With r2SCAN with HSE06 band edges, we obtain for a native O interstitial in In$_{4}$O$_{9}$Sc$_{2}$ [P-3c1, no. 165] a full width at half maximum of the emission band at 300 K for hole capture at charge -2 of 0.61 eV.